| Formula | Symmetry | Functional | Shear modulus G [GPa] | Young's modulus (Y) [GPa] | Lateral contraction ratio ν | D_calc [g/cm3] | Bulk modulus under hydrostatic loading [GPa] | A^U | lab value |
|---|---|---|---|---|---|---|---|---|---|
| RuSn2 | I4/mcm | r²SCAN | 68.3 | 175 | 0.28 | 9.57 | 133 | 0.01 | - |
| Ba2RhZn3 | Fmmm | r²SCAN | 11.5 | 31.2 | 0.36 | 5.92 | 36.1 | 0.26 | - |
| Nb4AgSnC2 | P-6m2 | r²SCAN | 67.2 | 178 | 0.32 | 8.31 | 167 | 0.19 | - |
| Ta2O5 | Cmcm | r²SCAN | 36.9 | 101 | 0.36 | 7.47 | 112 | 2.9 | Ta2O5 (phase not stated): shear modulus = 58 GPa (effective C44 of textured sputtered film, surface acoustic waves), Young's modulus = 119 GPa (film, e-beam deposited on Co-Cr substrate), Poisson's ratio = 0.23 (deposited film); Ta2O5 (rhombic): density = 8.2 g/cm³ |
| Sr2AlSi3 | Imm2 | r²SCAN | 39.6 | 95.9 | 0.21 | 3.38 | 51.7 | 1.3 | - |
| Y2IrIn8 | P4/mmm | r²SCAN | 34.7 | 90.0 | 0.30 | 8.27 | 73.2 | 0.08 | - |
| ScMgAgGa | F-43m | r²SCAN | 37.4 | 96.8 | 0.30 | 5.55 | 78.8 | 1.7 | - |
| Sr2AuRhO6 | C2/m | r²SCAN | 32.5 | 89.1 | 0.37 | 6.87 | 109 | 6.1 | - |
| Ti6FeNi | I4/mmm | r²SCAN | 62.4 | 161 | 0.29 | 5.51 | 126 | 0.25 | - |
| Na5CuO2S | P4/mmm | r²SCAN | 20.2 | 52.3 | 0.29 | 2.44 | 41.1 | 1.2 | - |
| SrMg2Al2N4 | Cm | r²SCAN | 90.1 | 222 | 0.23 | 3.69 | 138 | 0.14 | - |
| Cs3KTe2O8 | P-3m1 | r²SCAN | 12.3 | 31.3 | 0.27 | 4.35 | 22.7 | 0.54 | - |